Q: What does DD-PBE0 on HSE06 geometries give for B on Al's site next to a vacancy of N in wurtzite AlN (P63mc) (charge 0, spin 1/2, about Cs symmetry, nucleus: Al with 4 N at 1.88 to 1.94 Å, 3.01 Å from the atom with the most spin)?
A: The ²⁷Al nuclear quadrupole coupling constant (NQCC) is 3.10 MHz and the net spin within the atom's Voronoi cell is 0.009 electrons.

Q: What does hybrid DFT (HSE06) give for the nitrogen-germanium pair (N_O–Ge_Al) in alpha-Al2O3 (R-3c) (charge -1, spin 1/2, about C1 symmetry, nucleus: Al with 6 O at 1.82 to 1.99 Å, 3.59 Å from the atom with the most spin) (remark: this charge is never the stable one)?
A: The ²⁷Al nuclear quadrupole coupling constant (NQCC) is -3.37 MHz, the asymmetry of the EFG tensor is 0.88, the net spin within the atom's Voronoi cell is 0.003 electrons, the Ns↑ − Ns↓ in the atom's PAW sphere is 0.001 electrons, the integrated p spin density inside the atomic PAW sphere is 0.001 electrons and the atomic d spin population ρd (PAW sphere) is 0.001 electrons.